Calculated properties

With r2SCAN on HSE06 geometries, we obtain for Tc on Sn's site in rutile SnO2 (space group P42/mnm) (charge 0, spin 3/2, about D2h symmetry, nucleus: Tc with 6 O at 2.02 to 2.03 Å, part of the defect and with the most spin) (remark: not checked against measurements) an eQV_zz/h for the technetium-99 nucleus of -14.1 MHz.